Computed values

| formula | symmetry | system | theory | remark | result |
|---|---|---|---|---|---|
| c-CCHCHCHCH/Rh(100) | - | - | rev-vdW-DF2 | this method missed its lab check | formation energy (against CH4(g) and H2(g)) 4.50 eV |
| Co | P6₃/mmc, hexagonal | (10-10) biaxial tension, equal in-plane strains, zero out-of-plane normal stress | PBEsol | past the first instability in PBEsol | strain energy (at 8% biaxial strain) 143.6 meV/atom; strain energy (at 10% biaxial strain) 207.5 meV/atom; strain energy (at 11.4% biaxial strain) 255.0 meV/atom; strain energy (at 12% biaxial strain) 273.7 meV/atom; strain energy (at 13% biaxial strain) 306.6 meV/atom; strain energy (at 14% biaxial strain) 339.7 meV/atom |
| an extra Y atom in amorphous Ru37Ta37N26 | - | relaxed from the largest voids, mean over sites | PBEsol on r²SCAN geometries | the same calculation in r2SCAN missed its lab check; a learned potential made the glass; some hops end in hardly any well; single hops understate the barrier to diffusion | barrier of the easiest single hop 2.72 eV; solution energy at the easiest hop's saddle (against bulk Y) 1.94 eV |
| H atom adsorbed on Ir(111) at a CN precoverage of 6.2 nm⁻² | - | slab area 1.61 × 10⁻¹⁴ cm² per cell | RPBE//rev-vdW-DF2 | the same calculation in rev-vdW-DF2 missed its lab check on clean surfaces; the search may have missed a lower arrangement of the layer; the clean surface's cell may differ in width | change in adsorption energy from the clean surface (positive if weaker) 0.13 eV |
| β-Si₃N₄(0001) with NH₂ and NH coverages of 6.0 and 6.0 nm⁻² | - | band of the Si-N stretch of NH2 bonded to Hf and Si (4 modes per cell) at the reacting site after the step N-H* + Hf(OMe)4 → N-Hf(OMe)3* + MeOH, computational cell 1.5 nm² in area | PBEsol | not checked against measurements; the product may have lower forms; rough, from few k-points | infrared intensity (per cell, summed over both in-plane directions) 510 km/mol |
| added boron atom in amorphous Al₆₀Ti₄₀ | - | in one cell, at the highest saddle of the easiest endless path, with nearby atoms Al 2.13, Al 2.18, Ti 2.23, Ti 2.46, Ti 2.55, Ti 2.58 Å away | r2SCAN | a learned potential made the glass | rough partial volume of B 6.9 Å³; change in the cell's magnetic moment on adding B -0.27 μB; largest displacement of a host atom (one of Al) 1.49 Å |
| ZrSi2 | Cmcm | dissolved Bi, rich limits set by the pure elements or spontaneous vacancies, ignoring other compounds | r2SCAN | this method missed its lab check | equilibrium activation energy of diffusion by Si vacancies, from its most stable site (Zr-rich) 0.68 eV; equilibrium activation energy of diffusion by Si vacancies, from its most stable site (Si-rich) 1.47 eV |
| AlN | - | Ca incorporated on the Al sublattice adjacent to the N vacancy (Ca_Al–V_N), M_tot = 0 μ_B at q = +2, M_tot = 1 μ_B at q = +1 | HSE06 | - | transition level above valence band (+2/+1) 1.48 eV; transition level below conduction band (+2/+1) 4.12 eV |
| HfO2 | P42/nmc | Ni on Hf's site | G0W0 from r²SCAN + r²SCAN relaxation energies | less sure for a partly filled d or f shell; the host's gap may be too narrow; not converged with the cell's size; not checked against measurements | transition level above valence band (-3/-4) 5.33 eV |
| bare (1-102)-oriented α-Al₂O₃ substrate | - | ordered monolayer of the phosphonic acid C12H27O3P (R-PO(OH)2 → RPO3H* + H*, R = dodecyl, H* on a surface anion) | rev-vdW-DF2 | not checked against measurements; a small difference, which magnifies errors; at one density or more, protons moved, so the layer isn't quite the equation's product | reaction energy per added molecule (on going from 2.74 to 4.11 per nm², negative if favourable) -5.0 eV |
| amorphous form of In₂O₃ | - | O atom (bonded to 4 In at 2.10 to 2.34 Å) (the lower in coupling of 2 such), defect-free, melt-quenched sample 6 | r2SCAN | such values missed their lab check; a learned potential made the glass | quadrupole coupling C_Q of ¹⁷O -1.54 MHz; field-gradient asymmetry η 0.39 |
| gaseous Al(CH3CH(CH3)O)(CH3CH2O)(CH3) | - | - | ωB97X-D3(BJ) | - | dipole moment 1.33 D |
| diffusion of the pair of substitutional P and a vacancy on Ni sites along the coincidence interface of NiAl(110) with Si-terminated 3C-SiC(111) | - | matched at 10:14 surface cells, rotated by 10.9°, SiC strained by 1.4% and -0.6% | r2SCAN | this method missed its lab check; an idealized interface; a path might leave an antisite behind | migration barrier (along [1-10]) 3.04 eV; migration barrier in the easiest direction minus the bulk's 1.05 eV; migration barrier in the easiest direction minus the bulk's, plus the segregation energy -0.78 eV |
| iPrOH adsorbed on fluorinated rutile SnO2(110), with 4.7 terminal F and 4.7 bridging F per nm² | - | molecular adsorption, coverage 0.78 nm⁻² | rev-vdW-DF2//r²SCAN+rVV10 | not checked against measurements; depends on the slab's thickness | adsorption energy (negative if bound) -0.80 eV |
| Al₂O₃ on In₀.₅Ga₀.₅As(001) with As termination | - | As atom (bonded to 1 H at 1.51 Å, 1 Al at 2.45 Å, 1 Ga at 2.53 Å and 1 In at 2.66 Å; bonded to the added H; 1.4 Å into the In0.5Ga0.5As from the interface) at a regular As-As bond with added 2 H (charge +2; 1.1 Å into the In0.5Ga0.5As from the interface) in a stack | r²SCAN ΔSCF on HSE06 geometries | atoms' shifts narrowly missed their lab check; one small model of the interface; the alloy is an ordered stand-in; atoms move off their sites | core-level As 3d binding-energy shift (relative to the mean line inside the In0.5Ga0.5As without the defect) 0.87 eV |
| quartz (SiO₂) | P3₂21, trigonal | Pb incorporated on the Si sublattice (Pb_Si), charge -1, spin 1/2, about C1 symmetry, nucleus: O with 2 Si at 1.62 Å, 3.28 Å from the atom with the most spin | HSE06 | - | principal ¹⁷O hyperfine value (smallest in size) -7.97 MHz; principal ¹⁷O hyperfine value (middle in size) -8.03 MHz; principal ¹⁷O hyperfine value (largest in size) -11.1 MHz; core-polarization part of the isotropic ¹⁷O hyperfine coupling 0.53 MHz |
| F loss from SiCl₃F* to give SiCl₃* and F* on the Si-terminated (210) facet of HfSi (axis convention b < c < a) | - | - | harmonic transition-state theory on RPBE//rev-vdW-DF2 | the path may rise further; only an estimate, as no saddle converged; further bonds break past the saddle; the reactant is unbound in this method, so this means little | log10 of the forward rate constant in s⁻¹ (200 °C) 11.5; log10 of the forward rate constant in s⁻¹ (300 °C) 11.6; log10 of the forward rate constant in s⁻¹ (400 °C) 11.7 |
| hydrolytic Si–N scission by the acid H₃O⁺(aq) in a Si(NHSiH₃)₂(OH)-NHSiH₃ cluster representing silicon nitride | - | microsolvated by 3 extra waters, 1 mol/L etchant, associative route, not the most favorable path found | DLPNO-CCSD(T)/CBS//B3LYP-D4 plus ωB97M-V/SMD solvation | this method missed its lab check; ωB97M-V's Si-N barriers are far below those from measured etch rates | Gibbs energy barrier at 25 °C (largest rise from the reactants or any minimum reached first) 51.2 kJ/mol |
| wurtzite GaN | P63mc | B on Ga's site next to P on N's site, charge +1, spin 1/2, about Cs symmetry | PBEsol on HSE06 geometries | this charge is never the stable one | net spin on all the B atoms 0.04 electrons; net spin on all the Ga atoms 0.06 electrons; net spin on all the N atoms 0.64 electrons; net spin on all the P atoms 0.25 electrons |
| bare Mo(110) surface | - | band of the symmetric Mo-C stretch of CH bonded to two C and two Mo (mixed with the Mo-C stretch of CH bonded to two C and Mo; skeletal bend at CH bonded to two C and two Mo; one mode per cell) at the reacting site after the step RuCp2 → Ru(C5H5)* + C5H5*, computational cell 1.1 nm² in area | rev-vdW-DF2 | the product may have lower forms | mean length of the stretching bonds 2.355 Å |
| Ge | - | substitutional Ga atom adjacent to a substitutional N atom (Ga_Ge–N_Ge), at the measured lattice, charge -1, spin 1/2, about C3v symmetry, nucleus: Ge with 4 Ge at 2.45 to 2.46 Å, 9.67 Å from the atom with the most spin, mean of 3 alike | PBEsol on HSE06 geometries | the cell is far too small for this state; sensitive to the k-mesh; rough, as it's sensitive to the k-mesh; the isotropic part lacks core polarization | isotropic ⁷³Ge hyperfine coupling a -8.15 MHz; axial ⁷³Ge hyperfine coupling b (A∥ = a + 2b) -0.16 MHz |
| diffusion of the interstitial O along the coincidence interface of Al3Sc(111) with Ti(0001) | - | domain matching at 1:4 surface unit cells, 0° twist, Ti carrying strains of -1.6% and -1.6% | PBEsol | the same calculation in r2SCAN missed its lab check; an idealized interface; the defect probably lies lower away from the interface | segregation energy from the same defect in bulk Al3Sc (negative if bound) -1.63 eV |
| gaseous Zr(CH3NCH2)(N(CH3)2)3 | - | - | ωB97M-V//ωB97X-D3(BJ) | - | ground-state spin multiplicity 2 |
| an NbOI2-type monolayer of NbOI2 | - | at +2% strain along the halogen-bridged axis with the other axis held, uniform polarization reversal at fixed lattice, at the transition state | r²SCAN+rVV10 | not checked against measurements | shortest Nb-O distance (Nb with 6 neighbors) 1.84 Å; longest Nb-O distance (Nb with 6 neighbors) 2.05 Å; shortest Nb-I distance (Nb with 6 neighbors) 2.78 Å; longest Nb-I distance (Nb with 6 neighbors) 2.91 Å |